Computed values

With HSE06 + SOC, we obtain for electrons in Ba3SrTa2O9 (P63/mmc) a peak thermoelectric power factor per relaxation time at 300 K of 16 ×10¹⁰ W/(m K² s), a peak thermoelectric power factor per relaxation time at 600 K of 28 ×10¹⁰ W/(m K² s) and a peak thermoelectric power factor per relaxation time at 900 K of 35 ×10¹⁰ W/(m K² s).